Simulation summary

We ran DFT-r2SCAN on Ni3Pt (001) in Pmmm (half a layer of Ni termination above Ni and Ni) and found that its vacuum work function is 4.4 eV. We ran DFT-r2SCAN on Ca3Cu4Al2 (20-1) in C2/m (Ca termination above Cu) and found that its vacuum work function is 2.6 eV. When MgAuGa (11-21) in P-62m (Au termination above Ga) is calculated with DFT-r2SCAN, the vacuum work function is 4.2 eV. When the (103) surface of LaNiRuB2 in I-4m2 (ending in Ni over LaB2) is calculated with DFT-r2SCAN, the vacuum work function is 3.5 eV. When the (101) surface of HfZr4C5 in I4/mmm (ending in C over Hf) is calculated with DFT-r2SCAN, the vacuum work function is 4.3 eV. When Na14LiBa14N6 (110) in Fm-3m (half a layer of Na termination above 2 Ba, half a layer of Na, 2 Ba, half a layer of Na and 2 N) is calculated with DFT-r2SCAN, the vacuum work function is 2.3 eV. We ran DFT-r2SCAN on a (010) slab of vanadium dioxide(B) in C2/m (VO2 termination above VO2) and found that its vacuum work function is 5.0 eV. When VO2 (P21/c) is measured, the work function is 4.81 eV. When the (031) surface of Ge5Si11 in P1 (ending in Ge5Si11 over Ge5Si11) is calculated with DFT-r2SCAN, the vacuum work function is 4.8 eV. We ran DFT-r2SCAN on the (111) surface of Ni3S4 in Fd-3m (ending in half a plane of Ni over S) and found that its vacuum work function is 5.7 eV. When the (101) surface of PuRh2Si2 in I4/mmm (ending in Pu over Rh) is calculated with DFT-r2SCAN, the vacuum work function is 2.4 eV. We ran DFT-r2SCAN on BiFeO4 (101) in I41md (O termination above BiO2, O and Fe) and found that its vacuum work function is 6.1 eV. When the (001) surface of Ti5TaC5 in C2/m (ending in half a plane of Ti over TiC) is calculated with DFT-r2SCAN, the vacuum work function is 3.1 eV. When LaPd4In2 (101) in I4/mmm (2 Pd termination above In) is calculated with DFT-r2SCAN, the vacuum work function is 4.4 eV. We ran DFT-r2SCAN on the (001) surface of BaAg3Al2 in Cmcm (ending in half a plane of Al over BaAg3) and found that its vacuum work function is 3.5 eV. We ran DFT-r2SCAN on LaMgAg (0001) in P-62m (La3Ag termination above Mg3Ag2) and found that its vacuum work function is 2.8 eV. We ran DFT-r2SCAN on La3IrAl3Si2 (11-20) in P-62m (2 Al termination above IrSi2) and found that its vacuum work function is 4.2 eV. We ran DFT-r2SCAN on the (011) surface of VFe2B4 in Immm (ending in Fe over B) and found that its vacuum work function is 4.4 eV. When Ba4AgZn3 (100) in Pmm2 (Ba2Zn2 termination above Ba2AgZn) is calculated with DFT-r2SCAN, the vacuum work function is 2.7 eV. We ran DFT-r2SCAN on La2ZnAl (100) in P4/mmm (half a layer of ZnAl termination above 2 La) and found that its vacuum work function is 3.5 eV. We ran DFT-r2SCAN on Heusler GdAg2In (111) (half a layer of Ag termination above Gd) and found that its vacuum work function is 3.3 eV. We ran DFT-r2SCAN on the (0001) surface of MoFe2 Laves phase in P63/mmc (ending in 3 Fe over Mo) and found that its vacuum work function is 4.5 eV. When Ni3PdSi4 (012) in P21/m (4 Si termination above Ni3Pd) is calculated with DFT-r2SCAN, the vacuum work function is 4.8 eV. When Ba6Sn2NF (111) in Fm-3m (half a layer of F termination above Ba3Sn) is calculated with r2SCAN+rVV10, the vacuum work function is 2.4 eV. We ran DFT-r2SCAN on Ca3PdAg2 (101) in P4/mmm (CaAg termination above CaPd) and found that its vacuum work function is 3.0 eV.